r2SCAN+D3(BJ) run on GaSH (space group #1) finished: V/N = 19 Å³/atom
TM run on AlBN2 (space group #160), at 6 GPa finished: V/N = 8 Å³/atom
hybrid DFT (HSE06) run on Hg4SeS3 (space group Amm2) finished: V/N = 28 Å³/atom
MACE-MPA-0 (machine-learned potential) run on Rb2K2SeS (space group Pmn21) finished: V/N = 35 Å³/atom
DFT (r2SCAN) run on Ga3Co3Mn3NbTa2 (space group #44) finished: V/N = 13 Å³/atom
PET-OMat-S (machine-learned potential) run on GaNi2Cu2Zr (space group #44) finished: V/N = 14 Å³/atom
DFT-PBEsol run on Mn3Fe5 (space group R32) (remark: doubtful: the cell isn't fully relaxed) finished: V/N = 10 Å³/atom
SCAN run on ordered LiGe0.5Si0.5S2 (space group #42) finished: V/N = 20 Å³/atom
hybrid DFT (HSE06) run on CdCu2SiS2Te2 (space group #5), +2% uniaxial strain along [001] finished: V/N = 24 Å³/atom
DFT (r2SCAN) run on RbCaSbCl6 (space group P312) finished: V/N = 34 Å³/atom
DFT (LDA) run on SnZn4Sb (space group #123) finished: V/N = 20 Å³/atom
MACE-MPA-0+D3(BJ) (machine-learned potential) run on Ba2InO3Cl (space group P4/nmm) finished: V/N = 20 Å³/atom
DFT-PBEsol run on Ti2ZrZn (space group P4mm) finished: V/N = 17 Å³/atom
hybrid DFT (HSE06) run on In2NP (space group #160) finished: V/N = 20 Å³/atom
CHGNet 0.3.0 (machine-learned potential) run on Hg5CdTe6 (space group #156) finished: V/N = 37 Å³/atom
DFT-PBEsol run on Y3Co2Ga (space group P4/mmm), -2.25% biaxial strain in the (001) plane finished: V/N = 19 Å³/atom